According to RPBE at r2SCAN's lattice, a pair made of a substitutional Cl impurity at the C site and a substitutional P impurity at the Si site in 4H-silicon carbide (space group P6_3mc) (4H, q = +2, Cs symmetry) has an average P–C bond length over 3 bonds to the defect P of 1.807 Å.